DFT results

Compound & Space group & Case & Method & Remark & Result \\
\hline
TiFe2Sn intermetallic & P4/mmm & using the TiFe2Al cell parameters & DFT (PBEsol) & - & mean nearest-neighbour (NN) spacing 2.491 Å; ⟨d_NN⟩ (Sn site, 8-fold coordination) 2.491 Å \\
molybdenum gallium lead carbide (Mo4GaPbC2) & P-6m2 & using the Mo4GaGeC2 cell parameters & r2SCAN meta-GGA & - & mean nearest-neighbour (NN) spacing 2.260 Å; ⟨d_NN⟩ (Pb site, 6-fold coordination) 2.909 Å \\
InAl6P6Sb & R3m & using the GaAl6P6Sb cell parameters & r2SCAN meta-GGA & - & mean nearest-neighbour (NN) spacing 2.370 Å; ⟨d_NN⟩ (In site, 4-fold coordination) 2.483 Å \\
ordered Sc0.6Al0.4N & I-4m2 & using the Sc3Ga2N5 cell parameters & HSE06 hybrid DFT & - & mean nearest-neighbour (NN) spacing 2.032 Å; ⟨d_NN⟩ (Al site, 4-fold coordination) 1.956 Å \\
MnPd4Pt intermetallic & C2/m & +3% (001) biaxial strain, out-of-plane dimension fixed & DFT (PBEsol) & - & mean nearest-neighbour (NN) spacing 2.754 Å; smallest first-neighbour distance of platinum 2.753 Å; maximum distance from Pt to its first-shell neighbors 2.824 Å \\
barium tantalum iridium oxide (BaTaIrO6) & P312 & - & DFT (PBEsol) & doubtful & mean nearest-neighbour (NN) spacing 2.054 Å; ⟨d_NN⟩ (Ir site, 6-fold coordination) 1.975 Å \\
MnBeSeTe & P3m1 & using the ZnBeSeTe cell parameters & HSE06 hybrid DFT & - & mean nearest-neighbour (NN) spacing 2.376 Å; ⟨d_NN⟩ (Mn site, 4-fold coordination) 2.570 Å \\
PtNi2Al3 intermetallic & P4/mmm & using the MnNi2Al3 cell parameters & r2SCAN meta-GGA & - & mean nearest-neighbour (NN) spacing 2.503 Å; ⟨d_NN⟩ (Pt site, 14-fold coordination) 2.787 Å \\